tetragonal Zr<sub>2</sub>FeNi<sub>9</sub> (P4/mmm, tetragonal); PBEsol+DMFT; long-time d-shell moment in the paramagnet (maximum over sites) 2.730 Bohr magnetons; largest instantaneous d-shell magnetic moment 2.888 Bohr magnetons
monoclinic ordered Rb<sub>0.5</sub>K<sub>0.5</sub>GeH<sub>3</sub> (Pm, monoclinic); HSE06; volume per atom 18.4 A^3/atom